Computed values

Within rev-vdW-DF2, trigonal Hf4ZrS6Se4 in P3m1, #156 (at 0.5 gigapascals) is found to have a volume of 22.8 Å³ per atom.
Within r2SCAN meta-GGA, tetragonal FeCu9Zn2 in P4/mmm, #123 is found to have a near-Fermi-level density of states (DOS, window half-width ≈ 0.4 eV) of 0.438 states/eV per atom, a spin polarization P close to the Fermi level of -29.73 % and a maximum local spin moment of 3.101 Bohr magnetons.
Within DFT (PBEsol), monoclinic BaHfSb2O8 in C2/m, #12 (remark: doubtful) is found to have a directionally averaged hole effective mass (harmonic mean) of 3.189 m0.
ZrIrSi in P-62m was studied in r2SCAN+SOC, where its volume equals 16.6 Å³ per atom.
Within PBEsol+D3, rhombohedral Cd3Zn5Te8 in R3m, #160 (at 3 gigapascals) is found to have a calculated band gap of 0.93 eV.
tetragonal Ta2Ni2Al in P4/mbm, #127 was studied in EAM (force field), where its volume equals 14.8 Å³ per atom.
orthorhombic PbSi4 in Imm2, #44 was studied in r2SCAN meta-GGA, where its volume equals 23.4 Å³ per atom.
V6O in P-31m was studied in DFT (PBEsol), where its formation energy per atom equals -0.47 eV atom⁻¹.